Compound  Symmetry  measured  Method  Remark  Result
1T-vanadium disulfide  P-3m1  -  rVV10  -  electronic density of states near the Fermi level (within about 0.4 eV) 0.621 states/eV per atom; DOS spin polarization near EF 11.09 %; largest on-site spin moment 0.576 Bohr magnetons
NiPd3Ag intermetallic  C2/c  -  HSE06 hybrid DFT  -  electronic density of states near the Fermi level (within about 0.4 eV) 0.357 states/eV per atom; DOS spin polarization near EF -35.10 %; largest on-site spin moment 1.566 Bohr magnetons
Ta5Ni intermetallic  P2/m  -  HSE06 hybrid DFT  -  electronic density of states near the Fermi level (within about 0.4 eV) 0.769 states/eV per atom
Ca2NiSbO6  Fm-3m  -  r2SCAN meta-GGA  -  electronic density of states near the Fermi level (within about 0.4 eV) 0.153 states/eV per atom; ω_max(Γ) of the simulation cell 791.8 1/cm
Nb3Mo2Rh intermetallic  P4/mmm  -  WC  -  electronic density of states near the Fermi level (within about 0.4 eV) 0.734 states/eV per atom
ordered Ba2Sb0.5P0.5  Cmcm  -  DFT (PBEsol)  doubtful  electronic density of states near the Fermi level (within about 0.4 eV) 0.630 states/eV per atom
barium titanium telluride Ba3Ti2Te6  I4/mmm  -  DFT-LDA  -  electronic density of states near the Fermi level (within about 0.4 eV) 0.832 states/eV per atom; DOS spin polarization near EF 29.03 %; largest on-site spin moment 0.442 Bohr magnetons
γ′-tetrairon nitride  Pm-3m  ordered moment = 3 μB (for Fe, corner site, approximate)  rev-vdW-DF2  -  electronic density of states near the Fermi level (within about 0.4 eV) 1.064 states/eV per atom; DOS spin polarization near EF -44.35 %; largest on-site spin moment 2.925 Bohr magnetons